At the PBE level, δ-TiH2 in No. 225 shows an average DOS within approximately ±0.2 eV of the Fermi level of 0.585 states/eV per atom, a Fermi-surface average of v_F of 1.892 10⁵ m/s, an intraband plasma frequency ω_p (isotropic average) of 2.860 eV and a ⟨ρλ⟩ (orientational average) of 10.88 10⁻¹⁶ Ω m². According to LDA, IrMn3N in No. 221 (remark: doubtful) has an average DOS within approximately ±0.2 eV of the Fermi level of 1.265 states/eV per atom.